According to r²SCAN, Mg₆Rh₂Cu (P-3m1, No. 164) has a resistivity times mean free path along worst axis of 12.5 ×10⁻¹⁶ Ω m².
At the r²SCAN level, Pd₂Au₃Bi₂ (P-1, No. 2) shows a resistivity times mean free path along worst axis of 19.7 ×10⁻¹⁶ Ω m².
At the r²SCAN+rVV10 level, Y₈GeAs₃Te₄ (R-3m, No. 166) shows a resistivity times mean free path along worst axis of 34.2 ×10⁻¹⁶ Ω m².
At the r²SCAN level, La₃RuIn (P6₃/mmc, No. 194) shows a resistivity times mean free path along worst axis of 44.9 ×10⁻¹⁶ Ω m².
According to r²SCAN, ordered Mg₀.₇Zn₀.₃ (C2/m, No. 12) has a resistivity times mean free path along worst axis of 12.2 ×10⁻¹⁶ Ω m².
At the r²SCAN level, Ca2TiPt3Si4 (P-4m2) shows a resistivity times mean free path along worst axis of 55.7 ×10⁻¹⁶ Ω m².
According to r²SCAN, Zr₃Ni₂Ge₄ (C2/m, No. 12) has a resistivity times mean free path along worst axis of 27.0 ×10⁻¹⁶ Ω m².
According to r²SCAN, Hf7Co2Sn2 (Imm2) has a resistivity times mean free path along worst axis of 75.0 ×10⁻¹⁶ Ω m².
According to r²SCAN+rVV10, Ba2GaBi5 (I4mm) has a resistivity times mean free path along worst axis of 196 ×10⁻¹⁶ Ω m².
At the r²SCAN level, Y₂PdCu (P4/mmm, No. 123) shows a resistivity times mean free path along worst axis of 11.1 ×10⁻¹⁶ Ω m².
According to r²SCAN, Zr3CrAl3Ge2 (P-62m) has a resistivity times mean free path along worst axis of 31.1 ×10⁻¹⁶ Ω m².
According to r²SCAN, La₂Rh (Cmcm, No. 63) has a resistivity times mean free path along worst axis of 24.2 ×10⁻¹⁶ Ω m².
According to r²SCAN, CoRh3 (Imm2) has a resistivity times mean free path along worst axis of 8.81 ×10⁻¹⁶ Ω m² and a spin polarisation of current of -14 %.
According to r²SCAN, SrCa₂Ga (Pnma, No. 62) has a resistivity times mean free path along worst axis of 82.3 ×10⁻¹⁶ Ω m² and a spin polarisation of current of 61 %.
According to r²SCAN, YPd₂In (P6₃/mmc, No. 194) has a resistivity times mean free path along worst axis of 17.5 ×10⁻¹⁶ Ω m².
According to r²SCAN, Nb₃Ir₅ (Cmmm, No. 65) has a resistivity times mean free path along worst axis of 15.1 ×10⁻¹⁶ Ω m².